DFT results

## Cr2CoB2 in P4/mbm
BEEF-vdW results
remark: doubtful: it includes the strain energy of another functional's geometry
formation energy: -0.37 eV per atom

## Sc₃Hf₂Sb₃ in P6₃/mcm, hexagonal
r2SCAN results
lattice constant a: 8.467 Å
lattice constant c: 5.791 Å

## Pb₄SnSTe₄ in Cm, monoclinic, (010) face, 9.1 Å thick
PBEsol results
electron affinity: 3.88 eV

## Hf₃S₄Te₂ in C2/m, monoclinic, freestanding sheet, 1-layer slab
rev-vdW-DF2 results
electron affinity: 5.07 eV

## Mn₃CdGe₂ in P6/mmm, hexagonal
HSE06 results
elastic constant C13: 37.55 GPa
elastic constant C33: 118.0 GPa
elastic constant C44: 35.61 GPa
largest spin moment on one atom: 4.038 μB
Poisson's ratio (Hill average): 0.224
longitudinal speed of sound in a polycrystal: 4.172 km/s

## Mg3TiRh4 in P4/mmm, Cu substituting for Rh, 1 in 16
HSE12s results
density of states within about 0.4 eV of the Fermi level: 0.261 states/eV per atom

## Cu₂HgSiS₄ in I4̄2m, tetragonal
PET-OMAD-S (machine-learned potential) results
elastic constant C44: 36.55 GPa
highest zone-centre vibration of the computed cell: 502.5 cm⁻¹
Poisson's ratio (Hill average): 0.347
longitudinal speed of sound in a polycrystal: 4.689 km/s
transverse speed of sound in a polycrystal: 2.271 km/s
elastic Debye temperature: 286.0 K

## La₅Lu₃Si₈O₂₈ in P1, triclinic
PBEsol results
remark: doubtful
hole mass (harmonic mean over directions): 4.616 m_e

## HfZrN in P3m1, F substituting for N, 1 in 9
r2SCAN results
lattice constant a: 3.260 Å
lattice constant c: 5.223 Å
mean distance from the doped site to its 6 nearest neighbours: 2.412 Å
change in volume per atom: 0.372 %

## Sn6GaGe8C3 in P1, far pair
HSE06 results
density of states within about 0.4 eV of the Fermi level: 0.089 states/eV per atom

## Pd₂CoNiSb₈ in P1̄, triclinic
LDA results
density of states within about 0.4 eV of the Fermi level: 0.482 states/eV per atom

## Y₂Pt₄NiAl₃ in P4̄m2, tetragonal, V_{Al}⁰ (8-fold site), 30 atoms/cell
PBEsol results
density of states within about 0.4 eV of the Fermi level: 0.555 states/eV per atom

## AuCuIn4 in P4/mmm, (101) surface, 7.4 Å film
r2SCAN results
surface energy: 0.70 J/m²

## rutile germanium dioxide, Co_{Ge}, 1 out of 8
PBEsol results
net spin moment of the cell: 1 μB
largest spin moment on one atom: 0.663 μB

## HfNbSnS₆ in P312, trigonal, freestanding sheet, 1-layer slab
r²SCAN+D3(BJ) results
formation energy: -1.09 eV per atom

## Zr₂N₂Se in P6₃/mmc, hexagonal
PBEsol results
formation energy: -1.75 eV per atom

## paraguanajuatite (bismuth selenide), Cl_{Se} (6-fold site), 1 out of 21
r²SCAN+D3(BJ)-ATM results
substitution energy: -0.23 eV

## kermesite (Sb2OS2) in P-1, sheet, 2 layers
r²SCAN+D3(BJ) results
hole mass (harmonic mean over directions): 1.787 m_e

## RbKScSbTe4 in P2/m
PBEsol results
transverse speed of sound in a polycrystal: 1.915 km/s
elastic Debye temperature: 195.4 K

## rock-salt SnTe in Fm-3m, S substituting for Te, 1 in 16
PBEsol results
remark: doubtful
substitution energy: -0.05 eV

## Zr3NbN4 in R-3m
r2SCAN results
volume: 11.7 Å³ per atom

## MgZrAuAg in F4̄3m, cubic, Ag_{Mg}⁰, 32 atoms per supercell, pure elements as reference
HSE06 results
remark: doubtful: it includes the strain energy of another functional's geometry
formation energy: 0.78 eV

## BaNi₃ in P6₃/mmc, hexagonal, La_{Ba}, 1 out of 8
PET-OMAD-S (machine-learned potential) results
substitution energy: -0.52 eV

## PdV₂Te₆, Ir_{V} in a sheet, 1 out of 6
r2SCAN results
remark: doubtful
work function: 5.04 eV

## Hf₃NbCN₂ in I4mm, tetragonal, (100) face, 4.5 Å thick
r²SCAN+SOC results
work function: 2.88 eV

## VHf₂Se₄S₂ in C2/m, monoclinic
r²SCAN+rVV10 results
mean distance from Se to its 3 nearest neighbours: 2.621 Å
mean distance from S to its 3 nearest neighbours: 2.485 Å

## ordered W₀.₆₂₅Mo₀.₃₇₅ in R32, rhombohedral, (101̄0) face, 8.2 Å thick
HSE06 results
calculated band gap: 0.00 eV

## Sc₂Rh₄Ag₂B in I4/mmm, tetragonal
LDA results
calculated band gap: 0.00 eV

## TaTi7N4 in Immm, close pair
r2SCAN results
shortest distance between the two Ta atoms: 2.924 Å

## CuZrI₆ in C2, monoclinic, V_{Zr}⁰, 32 atoms/cell
r²SCAN+D3(BJ) results
mean outward shift of the defect site's first shell of neighbours: -0.072 Å
largest shift of a host atom: 1.039 Å

## Ca₄H₇F in P4̄3m, cubic
r2SCAN results
volume: 13.3 Å³ per atom

## BaSrSnTiO₆ in F4̄3m, cubic
LDA results
remark: doubtful
mean electron effective mass: 2.97 electron masses